PdNi2Si3 in P4mm, +1% uniaxial strain along [100] / LDA / mean atomic volume: 12.1 Å3/atom